First-principles data

According to r2SCAN, Al on Si's site at the 30° Shockley partial in Si [Fd-3m] (Burgers vector 1/6⟨112⟩, line along ⟨110⟩, glide plane (111), core structure: glide set, with its core atoms paired along the line, one defect per 15.4 Å of line) (remark: this method missed its lab check) has a defect–dislocation binding energy for q = -1, positive for attraction of 0.34 eV.